Computed values

HSE06 predicts that InAl₃Sb₂As₂ in R3m (-0.75% biaxial strain in the (0001) plane) has a theoretical energy band gap of 0.36 eV. r²SCAN+rVV10 predicts that CTe₂ in Pnma has a theoretical energy band gap of 0.77 eV. mBEEF gives Ni₃Au intermetallic in P6₃/mmc (on the lattice of Ni3In) a theoretical energy band gap of 0.00 eV. r²SCAN predicts that HfVIr₆ intermetallic in Fm3̄m has a theoretical energy band gap of 0.00 eV.